Computed values

| formula | symmetry | functional | result |
|---|---|---|---|
| CuNbO3 | P-1 | r2SCAN meta-GGA | hole mass (at 16° from [01−1]) 0.97 m_e; hole mass (at 14° from [011]) 3.8 m_e; hole mass (at 15° from the normal to the bc plane) 7.4 m_e |
| ordered Sr0.5Ca0.5GeO3 | C2/c | r2SCAN meta-GGA | hole mass (along [10−1]) 1.4 m_e; hole mass (along b) 5.9 m_e; hole mass (at 26° from the normal to the ab plane) 9.1 m_e |
| Ag2 F4 Mg1 | Cmmm | r2SCAN meta-GGA | hole mass (along b) 2.6 m_e; hole mass (along a) 6.3 m_e |
| PbSO3 (lead(II) sulfite) | P2_1/m | r2SCAN meta-GGA | hole mass (at 4° from c) 1.2 m_e; hole mass (at 4° from the normal to the bc plane) 1.9 m_e; hole mass (along b) 5.1 m_e |
| C8H10CuN8O6 | P-1 | r2SCAN+rVV10 | hole mass (at 14° from [01−1]) 26 m_e; hole mass (at 22° from a) 42 m_e |
| KPd2O3 | R-3m | r2SCAN meta-GGA | hole mass (in the ab plane) 1.6 m_e |
| BaCu(SeO3)2 | C2/c | r2SCAN meta-GGA | hole mass (along b) 36 m_e; hole mass (at 5° from a) 38 m_e |
| Al1 Cl6 Sc1 | C2 | r2SCAN+rVV10 | hole mass (at 11° from [101]) 1.2 m_e; hole mass (at 11° from [10−1]) 3.6 m_e; hole mass (along b) 7.0 m_e |
| Cr1 Rb2 S4 V1 | C2/c | r2SCAN+rVV10 | hole mass (along b) 29 m_e; hole mass (at 13° from a) 30 m_e |
| Ag1 Cu1 O4 V1 | I-4 | r2SCAN meta-GGA | hole mass (in the ab plane) 2.6 m_e; hole mass (along c) 13 m_e |
| alpha-aluminium oxide | R-3c | r2SCAN meta-GGA | hole mass (in the ab plane) 4.7 m_e; hole mass (along c) 2.1 m_e |
| O9 Ra3 Sc2 U1 | P-3m1 | r2SCAN meta-GGA | hole mass (in the ab plane) 1.5 m_e; hole mass (along c) 2.3 m_e |